1. Ni2YLaGe4 (C2, No. 5), As(Ge) (site 1 of 4), 1 out of 16: LDA mean density of states in a window of roughly ±0.4 eV centred on EF 0.428 states/eV per atom
2. Sc5Te4 (I4/m, No. 87), neutral Te(Sc) (12-fold site), calculated in a cell of 27 atoms: mBEEF mean density of states in a window of roughly ±0.4 eV centred on EF 0.922 states/eV per atom
3. Al10CuCoW4 (Pmmm, No. 47): HSE06 mean density of states in a window of roughly ±0.4 eV centred on EF 0.115 states/eV per atom, near-EF spin polarization -18.54 %, maximum local spin moment 2.022 Bohr magnetons
4. SnSi5 (P3m1, No. 156), As(Si) (site 5 of 10), 1 out of 30: PBEsol mean density of states in a window of roughly ±0.4 eV centred on EF 0.162 states/eV per atom
5. Mo2NbSSe5, neutral S(Se) (site 2 of 5) in a sheet, calculated in a cell of 27 atoms: rev-vdW-DF2 mean density of states in a window of roughly ±0.4 eV centred on EF 0.383 states/eV per atom
6. Fe14AlSi (P4/mmm), Cr substituting for Fe (site 3 of 5), 1 in 28: PBEsol (remark: doubtful) mean density of states in a window of roughly ±0.4 eV centred on EF 1.019 states/eV per atom, near-EF spin polarization 11.55 %, net spin magnetic moment per cell 50.59 Bohr magnetons, maximum local spin moment 2.425 Bohr magnetons
7. Cu4La2MgSi3 (P-4m2, No. 115), Ca(Mg), 1 out of 4: HSE06 mean density of states in a window of roughly ±0.4 eV centred on EF 0.344 states/eV per atom
8. AgBF5 (P4/n, No. 85): v2-sregTM mean density of states in a window of roughly ±0.4 eV centred on EF 0.120 states/eV per atom
9. hexagonal hafnium diboride, Cd(Hf), 1 out of 8: LDA mean density of states in a window of roughly ±0.4 eV centred on EF 0.128 states/eV per atom
10. YPd5Ga (P4/mmm), Sn substituting for Ga, 1 in 4: LDA (VWN) mean density of states in a window of roughly ±0.4 eV centred on EF 0.400 states/eV per atom
11. Pd9Y2La (P4/mmm, No. 123), neutral Pd(i), calculated in a cell of 24 atoms: r²SCAN+D3(BJ) mean density of states in a window of roughly ±0.4 eV centred on EF 0.327 states/eV per atom
12. Bi2Sn6Pd (P31m, No. 157), neutral V(Bi), calculated in a cell of 27 atoms: HSE06 mean density of states in a window of roughly ±0.4 eV centred on EF 0.396 states/eV per atom
13. Cu9Pd2Rh (P4/mmm, No. 123), Pt(Pd), 1 out of 8: r²SCAN mean density of states in a window of roughly ±0.4 eV centred on EF 0.555 states/eV per atom
14. L10 CuAu, Li(Au), 1 out of 16: r²SCAN+D3(BJ)+SOC mean density of states in a window of roughly ±0.4 eV centred on EF 0.287 states/eV per atom
15. Pd2Pt2MoCr (Pmm2, No. 25): r²SCAN mean density of states in a window of roughly ±0.4 eV centred on EF 0.792 states/eV per atom
16. Sn2AuLa5 (Pbam, No. 55), Ge(Sn), 1 out of 8: r²SCAN+SOC mean density of states in a window of roughly ±0.4 eV centred on EF 0.873 states/eV per atom